Simulation summary

At the LAK on r2SCAN geometries level, a Zn atom (neighbours O at 2.01, 2.01, 2.06 and 2.06 Å; H at 2.02 Å; nearest metal Ga at 2.83 Å; 1.8 Å from the defect) at an O vacancy holding one H (charge 0; as H on metal; the missing O was bonded to 2 In, 1 Ga and 1 Zn; nearest metals Ga at 1.8 Å, Zn at 1.8 Å, In at 2.3 Å, In at 3.5 Å and In at 3.6 Å) in melt-quenched amorphous InGaZnO4 (quench rate 270 K/ps) (remark: a learned potential made the glass; this form is never the stable one in HSE06) shows a net s spin on the atom (in its PAW sphere) of 0.002 electrons, a net p spin on the atom (in its PAW sphere) of 0.001 electrons and a net d spin on the atom (in its PAW sphere) of 0.004 electrons.